The initial uptake of tricarbonyl(trimethylenemethane)ruthenium after the inhibitor aniline (100 Pa; a layer with a one-molecule gap in each cell wherever it stays) on bare Ru(0001) versus dried amorphous SiO2, with strained, exposed Si and 1.4 free OH per nm² (precursor at 10 Pa) was studied in transition-state theory on r²SCAN+rVV10 (no better than guessing on published processes) (remark: this method missed its lab check on sticking probabilities; first steps on ideal surfaces, not a film's selectivity; one patch of a glass that a learned potential made; the slab has a lower form; this approach missed its lab check on selectivity; uptake on Ru(0001) may be too high), where its log10 of the uptake rate on Ru(0001) over that on dried SiO2 (150 °C) equals 10.5 and its log10 of the uptake rate on Ru(0001) over that on dried SiO2 (250 °C) equals 10.1.